First-principles data

formula; symmetry; case; theory; ΔE_sub [eV]
SnZnCu2S4; I-42m, No. 121; Hf atom occupying a Sn lattice site (Hf_Sn), 1 in 4; MACE-MPA-0 (machine-learned potential); -2.73